Task: estimate the r2SCAN with HSE06's shift result for amorphous Al68Mg23Si9 oxide (remark: a learned potential made the glass).
Answer: calculated Tauc optical gap 5.405 eV and real part of the refractive index at 633 nm 1.658

Q: What does r2SCAN with HSE06's shift give for amorphous Ge18As9Te73 (remark: a learned potential made the glass; this method failed a lab check: Tauc gap, between like materials)?
A: The calculated Tauc optical gap is 0.713 eV.

Q: What does r2SCAN with HSE06's shift give for amorphous Si77Zn23 oxide (remark: a learned potential made the glass)?
A: The calculated Tauc optical gap is 5.100 eV and the real part of the refractive index at 633 nm is 1.530.

Q: What does r2SCAN with HSE06's shift give for Ge₀.₂₉Si₀.₁₃Sb₀.₁₉Se₀.₃₉ glass (remark: a learned potential made the glass; this method failed a lab check: Tauc gap, between like materials)?
A: The calculated Tauc optical gap is 0.822 eV.

Task: estimate the r2SCAN with HSE06's shift result for amorphous Ti47Si27Hf26 oxide (remark: a learned potential made the glass).
Answer: calculated Tauc optical gap 4.363 eV and real part of the refractive index at 633 nm 1.994

Q: What does r2SCAN with HSE06's shift give for Hf₀.₄₂Nb₀.₁₈Ta₀.₁Te₀.₃O₂.₁₄ glass (remark: a learned potential made the glass)?
A: The calculated Tauc optical gap is 3.902 eV and the real part of the refractive index at 633 nm is 2.107.

Q: What does r2SCAN with HSE06's shift give for Ti₀.₆₁La₀.₃₁Si₀.₀₈O₁.₈₄₅ glass (remark: a learned potential made the glass)?
A: The calculated Tauc optical gap is 4.441 eV and the real part of the refractive index at 633 nm is 2.147.

Q: What does r2SCAN with HSE06's shift give for ZrSiOxNy glass (Zr:Si = 54:46, O:N = 87:13) (remark: a learned potential made the glass)?
A: The calculated Tauc optical gap is 4.378 eV and the real part of the refractive index at 633 nm is 1.971.

Task: estimate the r2SCAN with HSE06's shift result for Al₀.₃₈La₀.₃₈Zr₀.₂₄O₁.₆₂ glass (remark: a learned potential made the glass).
Answer: calculated Tauc optical gap 5.483 eV and real part of the refractive index at 633 nm 1.961

Task: estimate the r2SCAN with HSE06's shift result for amorphous Ba45Zn32Si23 oxide (remark: a learned potential made the glass).
Answer: calculated Tauc optical gap 3.936 eV and real part of the refractive index at 633 nm 1.817

Q: What does r2SCAN with HSE06's shift give for Si₀.₆₁Sr₀.₂₁Ge₀.₁₈O₁.₇₉ glass (remark: a learned potential made the glass)?
A: The calculated Tauc optical gap is 5.748 eV and the real part of the refractive index at 633 nm is 1.568.

Task: estimate the r2SCAN with HSE06's shift result for Ge₀.₃₄As₀.₂₈Te₀.₃₈ glass (remark: a learned potential made the glass; this method failed a lab check: Tauc gap, between like materials).
Answer: calculated Tauc optical gap 0.544 eV